Within r2SCAN+rVV10 with HSE06 band edges, the GeTe(111) [Fm3̄m]/BiF₃(100) [Pnma] interface is found to have a hole barrier from GeTe into BiF₃ of 4.58 eV. Within r2SCAN+rVV10 with dielectric-dependent hybrid r2SCAN band edges, the ZnSnP₂(110) [I4̄2d]/AlGaAs₂(100) [P4̄m2] [zincblende (110)] interface (remark: not checked against measurements) is found to have a hole barrier from ZnSnP₂ into AlGaAs₂ of -0.02 eV and an electron barrier from AlGaAs₂ into ZnSnP₂ of -0.10 eV. the FeF₂(101) [P4₂/mnm]/CaAl₄O₇(100) [C2/c] interface was studied in r2SCAN+rVV10 with HSE06 band edges, where its hole barrier from FeF₂ into CaAl₄O₇ equals 2.22 eV and its electron barrier from CaAl₄O₇ into FeF₂ equals 0.05 eV. the Mg₂PN₃(100) [Cmc2₁]/GaSb(110) [F4̄3m] interface was studied in r2SCAN+rVV10 with HSE06 band edges, where its hole barrier from Mg₂PN₃ into GaSb equals -0.29 eV and its electron barrier from GaSb into Mg₂PN₃ equals 4.24 eV.